Simulation summary

* monoclinic Ta3TiC3Si [Cm]: HSE03 calculated band gap Eg 0.0 eV
* SrLaScSnO6 [R3]: r2SCAN (remark: doubtful: the cell and its end members may not have kept one structure) alloy formation enthalpy from the R3 parent compounds SrLa2SnO6 and SrSc2SnO6 -94.54 meV/atom
* tetragonal ordered Lu2Sn0.5Ge0.5Te [I-4]: OFR2 mean atomic volume 36 Å³/atom
* cubic BaZrO3 [Pm-3m], Na substituting for Ba, 1 in 8: r2SCAN ΔE_sub 5.2 eV
* trigonal Ni2AuIn2 [P3m1], neutral missing Ni atom (next to 4 Au, 4 In and 3 Ni), 30-atom cell, chemical potentials of the pure elements: HSE06 (remark: doubtful: it includes the strain energy of another functional's geometry) defect formation energy 0.5 eV
* Ta4W4Mo3 [C2/m]: EAM (force field) G_VRH 109.9 GPa, Young's modulus E in the Hill approximation 287.4 GPa, Poisson's ratio (Hill) 0.308, aggregate compressional wave velocity VP 4.976 km s⁻¹, transverse sound velocity vt of the polycrystalline aggregate 2.623 km s⁻¹, elastic Debye temperature θD 342.9 K
* AgCrTiS4 [P2/m], Mg substituting for Ag (site 1 of 2), 1 in 4: r2SCAN (remark: doubtful: the moment doesn't fit the electron count, so bands are partly filled on this k-mesh) total spin magnetic moment of the cell 11.56 μ_B, highest spin magnetic moment among all atomic sites 2.841 μ_B
* monoclinic Ga3AlN3As [Pm]: PBEsol DOS near EF (about ±0.4 eV) 0.056 states/eV per atom
* tetragonal GdCrO4(110) surface [I4_1/amd], 10.1 Å thick film: PBEsol E_vac − EF 4.6 eV
* monoclinic Ba2ZnSn [P2_1/m]: r2SCAN calculated band gap Eg 0.0 eV
* BaGaSbF [P4/nmm], (100) surface, 4.8 Å film: PBEsol (remark: doubtful) DOS near EF (about ±0.2 eV) 0.624 states/eV per atom
* tetragonal CaIr2Sn2 [P4/nmm], neutral Sn-on-Ir antisite defect (5-fold site), 30-atom cell, chemical potentials of the pure elements: r2SCAN defect formation energy 1.4 eV
* monoclinic CsFe2S3 [C2/m], neutral missing S atom (6-fold site), 24 atoms/cell: PBEsol total spin magnetic moment of the cell 0.000 μ_B, highest spin magnetic moment among all atomic sites 1.983 μ_B
* ZrSn3S5BrTe2 [Cm], far pair: HSE06 (remark: doubtful: it includes the strain energy of another functional's geometry) pair association energy (negative favors association) -0.091 eV
* hexagonal SnGe2C [P-6m2], neutral C self-interstitial, 32-atom cell, chemical potentials of the pure elements: LDA (remark: doubtful: it includes the strain energy of another functional's geometry) defect formation energy 3.2 eV
* hexagonal CuAuO2(10-10) surface [P6_3/mmc], 12.9 Å thick film: r2SCAN specific surface energy 0.7 J/m^2